Computed values

NbCuGaAl (space group Pmmm); r2SCAN meta-GGA; real part of the dielectric function at 633 nm 8.5; imaginary permittivity ε″ at 633 nm 16
triclinic C10H17Cl3CuN4O (space group P-1); HSE06 hybrid DFT; computed bandgap energy 3.18 eV
monoclinic La3Pd2Au4 (space group C2/m); r2SCAN meta-GGA; N(EF) including spin-orbit coupling 0.62 per eV per atom
C8H16Br4S4Sn (space group Cmcm); r2SCAN+rVV10; electron effective mass along c 1.1 m_e; electron effective mass along b 1.4 m_e; electron effective mass along a 1.6 m_e
rhombohedral Sc4Hf3TaN8 (space group R-3m); r2SCAN meta-GGA; E_form -2.01 eV/atom
monoclinic Pd2IrSe6 (space group C2/m); r2SCAN+rVV10; worst-axis ρ0λ 41.2 ×10⁻¹⁶ Ω m²
tetragonal Rh2AuBe3 (space group P4/mmm); r2SCAN meta-GGA; unscreened plasma energy of the conduction electrons 6.08 eV; lowest principal unscreened plasma frequency 4.87 eV; lowest plasmon excitation energy 20.94 eV; plasmonic FOM (−Re ε/Im ε) at 633 nm 0.09; total solar absorptance of an opaque surface 37 %; daylight transmittance of a 10 nm film 24 %
TbCu4Ag (space group F-43m); r2SCAN meta-GGA; EFG Vzz (Tb) 0.00 ×10²¹ V/m²; EFG Vzz (Cu) -3.89 ×10²¹ V/m²; quadrupole asymmetry parameter for copper 0.00; Cu quadrupolar coupling magnitude 20.7 MHz; highest NQR transition frequency for Cu 10.3 MHz; EFG Vzz (Ag) 0.00 ×10²¹ V/m²